We ran HSE06 on the (10-10) face of CaIr2RhAl4 in R-3m (thickness t = 6.1 Å) and found that its work function is 3.06 eV. We ran r²SCAN on Ta3Pd7Au2 in I4/mmm and found that its density of states within about 0.4 eV of the Fermi level is 0.458 states/eV per atom. When Ta substituting for Cu in chalcopyrite CuAlSe2 in I-42d (1 in 8) is calculated with AM05, the net spin moment of the cell is 3.925 μB and the largest spin moment on one atom is 1.778 μB. We ran HSE06+D3(BJ) on a freestanding sheet of InGa2TeSe2 in Cm (number of layers: 2) and found that its calculated band gap is 1.80 eV. When the (100) face of NaNpCO5 in Pmn21 (thickness t = 7.3 Å) is calculated with r²SCAN (remark: doubtful: the cell isn't fully relaxed), the magnetic moment is 0.25 μB per atom. When a neutral vacant barium site (site 2 of 2) in BaO2 in Cmce (24-atom simulation cell) is calculated with r²SCAN, the mean outward shift of the defect site's first shell of neighbours is 0.168 Å and the largest shift of a host atom is 0.468 Å. We ran PBEsol on Na2ZnCl2Br2 in Cmmm and found that its volume is 25.0 Å³ per atom. When substitutional carbon on the nitrogen site in SrNiSiN in P4/nmm (substitution level 1/8) is calculated with r²SCAN, the lattice constant a is 3.783 Å, the lattice constant c is 8.749 Å, the mean distance from the doped site to its nearest neighbour is 1.741 Å and the change in volume per atom is 1.070 %. We ran r²SCAN on a neutral vacant gallium site (next to 3 As and 1 Sb) in In2Ga4As5Sb in C2 (24-atom simulation cell) and found that its mean outward shift of the defect site's first shell of neighbours is -0.501 Å and its largest shift of a host atom is 2.124 Å. We ran r²SCAN on the (100) face of ScNi2Ge2 in I4/mmm (thickness t = 7.7 Å) and found that its density of states within about 0.2 eV of the Fermi level is 0.708 states/eV per atom. We ran HSE12 on substitutional lead on the molybdenum site (site 2 of 3) in Nb9Mo7 in Pm-3m (substitution level 1/14) and found that its density of states within about 0.4 eV of the Fermi level is 0.570 states/eV per atom. We ran r²SCAN on the (010) face of Pd4Au3 in Immm (thickness t = 9.9 Å) and found that its calculated band gap is 0.00 eV.